Computed values

In<sub>2</sub>Ga<sub>2</sub>P<sub>3</sub>As [Pmm2] (+2% uniaxial strain along [100], other dimensions held) was studied in HSE06@PBE, where its computed band gap equals 1.3 eV.

Within vdW-DF-cx, In3GaN4 [P3m1] (+3.6% biaxial strain in the (10-10) plane, other dimensions held) is found to have an energy relative to the unstrained cell of 33.06 meV/atom and a mean in-plane stress, positive in tension of 9.104 GPa.

Within HSE06, In<sub>8</sub>P<sub>3</sub>As<sub>5</sub> [Pm] (-2% biaxial strain in the (001) plane) is found to have a computed band gap of 0.8 eV.

KYTi<sub>2</sub>O<sub>6</sub> [P4/mmm] (at 3 GPa) was studied in PBE, where its volume equals 12 Å³/atom.

cesium hexaiodostannate(IV) double perovskite was studied in r2SCAN0, where its computed band gap equals 1.6 eV.

Zr<sub>4</sub>C<sub>3</sub>N [Pm-3m] was studied in r2SCAN, where its volume equals 13 Å³/atom.

Al2 Ga1 In1 N4 [P-42m, tetragonal] ((001) in-plane biaxial strain of +1%) was studied in PET-OMAD-S (machine-learned potential), where its energy relative to the unstrained cell equals 1.558 meV/atom and its mean in-plane stress, positive in tension equals 2.075 GPa.

Within SevenNet-l3i5 (machine-learned potential), GaAlSb<sub>2</sub> [R3m] (-2.25% uniaxial strain along [0001]) is found to have a volume of 30 Å³/atom.